- the reaction Ta(C2H4)Cl4* → TaCl4* + C2H4* on Al-terminated Al3Ta(110): optB88-vdW//rev-vdW-DF2 (remark: this method puts whole depositions too far uphill; the program warned about an electronic state) reaction energy with each species adsorbed separately -0.44 eV
- bare amorphous Al<sub>2</sub>O<sub>3</sub> substrate, Hf atom (in Cl3Hf; bonded to 3 Cl, and to 2 O of the surface) of reacted HfCl4 (split into Cl3Hf (on Al and O) and Cl (on Al)), θ = 0.90 nm⁻²: PBEsol ΔSCF on r2SCAN+rVV10 geometries (remark: its lab check passed, but had no case like this; one small patch, and a learned potential made the glass; its calibration, in a metal, may not carry over; other products may be lower; less sure for a transition metal in a compound) Hf 4f7/2 XPS peak position on a binding-energy scale zeroed at the adsorbate-free surface's vacuum level and calibrated with one measured line 23.09 eV